{"formula": "V₂Te", "sg": "P4/nmm", "xc": "r2SCAN+D3(BJ)", "N(E) within ~0.4 eV of EF [states/eV per atom]": 0.765}
{"formula": "NiAs-type aluminum arsenide", "case": "Ga(Al), 1 in 24", "xc": "HSE06 hybrid DFT", "N(E) within ~0.4 eV of EF [states/eV per atom]": 0.164}
{"formula": "CaRu6P4", "sg": "P-6m2", "xc": "DFT-LDA", "remark": "doubtful: the average over energy may be far from the value at the Fermi level itself, and can even change the other way", "N(E) within ~0.4 eV of EF [states/eV per atom]": 0.604}
{"formula": "Hf₄NiPtSi₆", "sg": "Fmm2", "xc": "HSE06 hybrid DFT", "N(E) within ~0.4 eV of EF [states/eV per atom]": 0.204}
{"formula": "Y₆RuIn₂", "sg": "P-62m", "case": "neutral In(Ru), 54-atom cell", "xc": "r2SCAN+SOC", "N(E) within ~0.4 eV of EF [states/eV per atom]": 1.149}
{"formula": "L10 CoPt", "sg": "P4/mmm", "case": "Mg(Pt), 1 in 16", "xc": "GGA-PBEsol", "N(E) within ~0.4 eV of EF [states/eV per atom]": 1.185, "spin polarisation near the Fermi level [%]": -56.46, "net μ_spin per cell [μ_B]": 34.56, "largest local magnetic moment (spin contribution) [μ_B]": 1.837}
{"formula": "Ta₃TiSi₄", "sg": "Cmc2₁", "xc": "HSE12s+SOC", "N(E) within ~0.4 eV of EF [states/eV per atom]": 0.402, "formation energy referenced to the Pnma phases of TiSi and TaSi [meV/atom]": -16.42}
{"formula": "Au₃In₄", "sg": "I-43d", "xc": "vdW-DF-C09", "remark": "doubtful", "N(E) within ~0.4 eV of EF [states/eV per atom]": 0.298}
{"formula": "TiCu2Al", "sg": "Fm-3m", "case": "V substituting for Ti, 25% V", "xc": "HSE06 hybrid DFT", "N(E) within ~0.4 eV of EF [states/eV per atom]": 0.285, "spin polarisation near the Fermi level [%]": 12.84, "largest local magnetic moment (spin contribution) [μ_B]": 2.587}
{"formula": "Ta₃B₄", "sg": "Immm", "case": "S(B) (3-fold site), 1 in 20", "xc": "HSE06 hybrid DFT", "N(E) within ~0.4 eV of EF [states/eV per atom]": 0.258}
{"formula": "PtAl4Si", "sg": "P4/mmm", "xc": "M11-L", "N(E) within ~0.4 eV of EF [states/eV per atom]": 0.287}
{"formula": "MAX-phase Ta₂GaC", "case": "Hg(Ga), 1 in 8", "xc": "r2SCAN meta-GGA", "N(E) within ~0.4 eV of EF [states/eV per atom]": 0.349}
{"formula": "Zr₂VSe₆", "case": "neutral Zr(V) in a sheet, 36-atom cell", "xc": "GGA-PBEsol", "N(E) within ~0.4 eV of EF [states/eV per atom]": 0.384, "spin polarisation near the Fermi level [%]": 56.74, "net μ_spin per cell [μ_B]": 3.455, "largest local magnetic moment (spin contribution) [μ_B]": 1.109}
{"formula": "Sn5Ge7", "sg": "P3", "xc": "GGA-PBEsol", "N(E) within ~0.4 eV of EF [states/eV per atom]": 0.129}
{"formula": "L10 VIr", "sg": "P4/mmm", "xc": "rVV10", "N(E) within ~0.4 eV of EF [states/eV per atom]": 1.060}
{"formula": "Ni2As", "sg": "Fm-3m", "case": "Ag substituting for Ni, 1 in 16", "xc": "r2SCAN+rVV10", "N(E) within ~0.4 eV of EF [states/eV per atom]": 0.770}